First-principles data

[PBE] ZrSnS4, two-dimensional crystal: average nearest-neighbour interatomic distance = 2.571 Å, vertical distance between the top and bottom atoms = 2.931 Å, lattice parameter along the a axis = 3.678 Å, b = 6.477 Å, mean distance between the zirconium site and the 6 closest atoms = 2.590 Å
[LDA] CuInSSe (I212121), -4.5% equibiaxial strain in (001), other strain components zero: average nearest-neighbour interatomic distance = 2.270 Å, shortest Se–neighbor distance in the first coordination shell = 2.317 Å, first-shell Se bond distance (max.) = 2.507 Å